Q: What does r²SCAN+rVV10 give for OH on the bare (101) surface of anatase TiO2 (molecular adsorption, coverage 0.86 nm⁻²)?
A: The distortion energy of the surface on adsorption is 0.20 eV, the adsorbate strain energy (distortion/interaction analysis) is 0.00 eV, the interaction energy of the deformed adsorbate and surface is -1.12 eV, the nonlocal dispersion contribution to the adsorption energy is -0.11 eV, the adsorption ΔZPE is 0.11 eV and the highest normal-mode wavenumber of the adsorbate in the harmonic approximation is 3707 cm⁻¹.

Task: estimate the r²SCAN+rVV10 result for β-Si3N4(0001) with 6.0 F and 6.0 NH per nm² and adsorbed HCl (molecular adsorption, coverage 0.67 nm⁻²).
Answer: distortion energy of the surface on adsorption 0.02 eV, adsorbate strain energy (distortion/interaction analysis) 0.00 eV, interaction energy of the deformed adsorbate and surface -0.28 eV, nonlocal dispersion contribution to the adsorption energy -0.12 eV, adsorption ΔZPE 0.04 eV and highest normal-mode wavenumber of the adsorbate in the harmonic approximation 2882 cm⁻¹

Task: estimate the r²SCAN+rVV10 result for adsorption system of Si2Cl6 on hydroxylated HfO2(-111) (monoclinic phase), 2.3 terminal and 2.3 bridging OH nm^-2 (molecular adsorption, coverage 0.76 nm⁻²) (remark: partly dissociated, with a bond stretched by over 18%; at best metastable, as a reacted form is lower in r2SCAN+rVV10).
Answer: distortion energy of the surface on adsorption 3.30 eV, adsorbate strain energy (distortion/interaction analysis) 4.04 eV, interaction energy of the deformed adsorbate and surface -9.31 eV and nonlocal dispersion contribution to the adsorption energy -0.74 eV

Task: estimate the r²SCAN+rVV10 result for SiMe2(NMe2)2 adsorbed on hydroxylated bixbyite Y2O3(111), with 3.1 bridging OH per nm² (molecular adsorption, coverage 0.52 nm⁻²).
Answer: distortion energy of the surface on adsorption 0.14 eV, adsorbate strain energy (distortion/interaction analysis) 0.59 eV, interaction energy of the deformed adsorbate and surface -1.80 eV and nonlocal dispersion contribution to the adsorption energy -0.66 eV

Q: What does r²SCAN+rVV10 give for CF3COOH on unpassivated NiSi(010) in Pnma notation (short axis = b) (molecular adsorption, coverage 0.89 nm⁻²) (remark: the thin slab distorts; the surface is metastable, as it has a lower form; at best metastable, as a reacted form is lower in r2SCAN+rVV10)?
A: The distortion energy of the surface on adsorption is 0.26 eV, the adsorbate strain energy (distortion/interaction analysis) is 3.06 eV, the interaction energy of the deformed adsorbate and surface is -5.68 eV and the nonlocal dispersion contribution to the adsorption energy is -0.38 eV.

Task: estimate the r²SCAN+rVV10 result for Hf(NEtMe)4 adsorbed on Si(110), with one H on each top Si atom (molecular adsorption, coverage 0.60 nm⁻²).
Answer: distortion energy of the surface on adsorption 0.01 eV, adsorbate strain energy (distortion/interaction analysis) 0.06 eV, interaction energy of the deformed adsorbate and surface -0.73 eV and nonlocal dispersion contribution to the adsorption energy -0.55 eV

Task: estimate the r²SCAN+rVV10 result for BF3 on an a-SiO2 surface with an OH density of 4.1 nm⁻² (molecular adsorption, coverage 0.69 nm⁻²) (remark: one small patch, and a learned potential made the glass; the surface is metastable, as it has a lower form; at best metastable, as a reacted form is lower in r2SCAN+rVV10).
Answer: distortion energy of the surface on adsorption 0.51 eV, adsorbate strain energy (distortion/interaction analysis) 1.20 eV, interaction energy of the deformed adsorbate and surface -2.56 eV, nonlocal dispersion contribution to the adsorption energy -0.15 eV, adsorption ΔZPE 0.03 eV and highest normal-mode wavenumber of the adsorbate in the harmonic approximation 1292 cm⁻¹

Task: estimate the r²SCAN+rVV10 result for SiHMe3 adsorbed on bare CoSi2(111), ending in a Si-Co-Si trilayer (coverage 0.91 per nm², intact) (remark: at best metastable, as a reacted form is lower in r2SCAN+rVV10).
Answer: distortion energy of the surface on adsorption 0.05 eV, adsorbate strain energy (distortion/interaction analysis) 0.14 eV, interaction energy of the deformed adsorbate and surface -0.72 eV and nonlocal dispersion contribution to the adsorption energy -0.33 eV

Task: estimate the r²SCAN+rVV10 result for SiMe4 adsorbed on a free monolayer of MoS2 (molecular adsorption, coverage 0.72 nm⁻²).
Answer: distortion energy of the surface on adsorption 0.00 eV, adsorbate strain energy (distortion/interaction analysis) 0.00 eV, interaction energy of the deformed adsorbate and surface -0.34 eV and nonlocal dispersion contribution to the adsorption energy -0.28 eV

Q: What does r²SCAN+rVV10 give for (3-aminopropyl)triethoxysilane adsorbed on bare Co(0001) (coverage 0.68 per nm², intact) (remark: at best metastable, as a reacted form is lower in r2SCAN+rVV10)?
A: The distortion energy of the surface on adsorption is 0.28 eV, the adsorbate strain energy (distortion/interaction analysis) is 0.31 eV, the interaction energy of the deformed adsorbate and surface is -2.81 eV and the nonlocal dispersion contribution to the adsorption energy is -1.07 eV.

Q: What does r²SCAN+rVV10 give for H2O(ads) on surface-fluorinated α-phase Al2O3(0001) with 15.3 bridging F per 100 Å² (molecular adsorption, coverage 0.73 nm⁻²)?
A: The distortion energy of the surface on adsorption is 0.02 eV, the adsorbate strain energy (distortion/interaction analysis) is 0.00 eV, the interaction energy of the deformed adsorbate and surface is -0.18 eV, the nonlocal dispersion contribution to the adsorption energy is -0.07 eV, the adsorption ΔZPE is 0.04 eV and the highest normal-mode wavenumber of the adsorbate in the harmonic approximation is 3899 cm⁻¹.

Q: What does r²SCAN+rVV10 give for HfCp(NMe2)3 adsorbed on bare TiN(100) (molecular adsorption, coverage 0.86 nm⁻²)?
A: The distortion energy of the surface on adsorption is 0.76 eV, the adsorbate strain energy (distortion/interaction analysis) is 3.19 eV, the interaction energy of the deformed adsorbate and surface is -6.02 eV and the nonlocal dispersion contribution to the adsorption energy is -1.33 eV.

Task: estimate the r²SCAN+rVV10 result for isobutene adsorbed on bare Cu(111) (coverage 1.14 per nm², intact).
Answer: distortion energy of the surface on adsorption 0.09 eV, adsorbate strain energy (distortion/interaction analysis) 0.10 eV, interaction energy of the deformed adsorbate and surface -0.89 eV and nonlocal dispersion contribution to the adsorption energy -0.40 eV

Task: estimate the r²SCAN+rVV10 result for adsorption structure of MoCl5 on bare, non-hydroxylated α-MoO3(010) (molecular adsorption, coverage 0.77 nm⁻²) (remark: the gap nearly closes, so it's sensitive to the cell and method).
Answer: distortion energy of the surface on adsorption 0.12 eV, adsorbate strain energy (distortion/interaction analysis) 0.41 eV, interaction energy of the deformed adsorbate and surface -1.32 eV, nonlocal dispersion contribution to the adsorption energy -0.48 eV, adsorption ΔZPE 0.02 eV and highest normal-mode wavenumber of the adsorbate in the harmonic approximation 415 cm⁻¹

Task: estimate the r²SCAN+rVV10 result for AlMe2(OiPr) adsorbed on bare Ti(0001) (coverage 0.84 per nm², intact) (remark: the slab's magnetism is unchecked; the slab's magnetism is probably much exaggerated; at best metastable, as a reacted form is lower in r2SCAN+rVV10).
Answer: distortion energy of the surface on adsorption 0.39 eV, adsorbate strain energy (distortion/interaction analysis) 2.93 eV, interaction energy of the deformed adsorbate and surface -6.08 eV and nonlocal dispersion contribution to the adsorption energy -0.67 eV

Q: What does r²SCAN+rVV10 give for BuNH2 adsorbed on bare RuO2(110) (molecular adsorption, coverage 0.85 nm⁻²) (remark: the slab's magnetism is unchecked; the slab's magnetism is probably much exaggerated)?
A: The distortion energy of the surface on adsorption is 0.14 eV, the adsorbate strain energy (distortion/interaction analysis) is 0.20 eV, the interaction energy of the deformed adsorbate and surface is -2.98 eV and the nonlocal dispersion contribution to the adsorption energy is -0.58 eV.

Task: estimate the r²SCAN+rVV10 result for pyridine adsorbed on bare amorphous InGaZnO4 (coverage 0.86 per nm², intact) (remark: one small patch, and a learned potential made the glass).
Answer: distortion energy of the surface on adsorption 0.33 eV, adsorbate strain energy (distortion/interaction analysis) 0.04 eV, interaction energy of the deformed adsorbate and surface -2.28 eV and nonlocal dispersion contribution to the adsorption energy -0.28 eV

Task: estimate the r²SCAN+rVV10 result for H2S on Ge(100)(2×1) with a single SH and a single H on each dimer, the SH groups aligned on one side of the row (molecular adsorption, coverage 0.78 nm⁻²).
Answer: distortion energy of the surface on adsorption 0.02 eV, adsorbate strain energy (distortion/interaction analysis) 0.00 eV, interaction energy of the deformed adsorbate and surface -0.28 eV, nonlocal dispersion contribution to the adsorption energy -0.13 eV, adsorption ΔZPE 0.04 eV and highest normal-mode wavenumber of the adsorbate in the harmonic approximation 2648 cm⁻¹

Q: What does r²SCAN+rVV10 give for TiCl4 adsorbed on GaAs(100)-(2×2), ending in As-S pairs (coverage 0.78 per nm², intact)?
A: The distortion energy of the surface on adsorption is 0.09 eV, the adsorbate strain energy (distortion/interaction analysis) is 0.40 eV, the interaction energy of the deformed adsorbate and surface is -1.17 eV, the nonlocal dispersion contribution to the adsorption energy is -0.37 eV, the adsorption ΔZPE is 0.01 eV and the highest normal-mode wavenumber of the adsorbate in the harmonic approximation is 472 cm⁻¹.

Q: What does r²SCAN+rVV10 give for adsorption structure of TaF5 on unterminated cubic TaN(100), distorted (molecular adsorption, coverage 0.65 nm⁻²) (remark: distant slab atoms move, so it may depend on the cell's size; the thin slab distorts; the surface is metastable, as it has a lower form)?
A: The distortion energy of the surface on adsorption is 0.98 eV, the adsorbate strain energy (distortion/interaction analysis) is 2.97 eV, the interaction energy of the deformed adsorbate and surface is -8.07 eV, the nonlocal dispersion contribution to the adsorption energy is -0.56 eV, the adsorption ΔZPE is 0.02 eV and the highest normal-mode wavenumber of the adsorbate in the harmonic approximation is 620 cm⁻¹.

Task: estimate the r²SCAN+rVV10 result for BH3 on an otherwise clean Ru(0001) surface (molecular adsorption, coverage 0.99 nm⁻²).
Answer: distortion energy of the surface on adsorption 0.20 eV, adsorbate strain energy (distortion/interaction analysis) 1.27 eV, interaction energy of the deformed adsorbate and surface -4.76 eV, nonlocal dispersion contribution to the adsorption energy -0.22 eV, adsorption ΔZPE 0.03 eV and highest normal-mode wavenumber of the adsorbate in the harmonic approximation 1845 cm⁻¹

Task: estimate the r²SCAN+rVV10 result for HfCl4 adsorbed on AlN(0001), with OH on three in four of the top Al atoms and H2O on the rest (coverage 1.00 per nm², intact) (remark: the slab has an unscreened polarization field; the surface is metastable, as it has a lower form; at best metastable, as a reacted form is lower in r2SCAN+rVV10; a bond of the surface opens).
Answer: distortion energy of the surface on adsorption 2.22 eV, adsorbate strain energy (distortion/interaction analysis) 3.75 eV, interaction energy of the deformed adsorbate and surface -8.24 eV, nonlocal dispersion contribution to the adsorption energy -0.55 eV, adsorption ΔZPE 0.03 eV and highest normal-mode wavenumber of the adsorbate in the harmonic approximation 319 cm⁻¹

Q: What does r²SCAN+rVV10 give for tricarbonyl(1,3-cyclohexadiene)ruthenium adsorbed on Mo(110), with half a layer of O in threefold hollows (2×1) (molecular adsorption, coverage 0.89 nm⁻²) (remark: at best metastable, as a reacted form is lower in r2SCAN+rVV10)?
A: The distortion energy of the surface on adsorption is 0.72 eV, the adsorbate strain energy (distortion/interaction analysis) is 2.86 eV, the interaction energy of the deformed adsorbate and surface is -5.28 eV and the nonlocal dispersion contribution to the adsorption energy is -1.01 eV.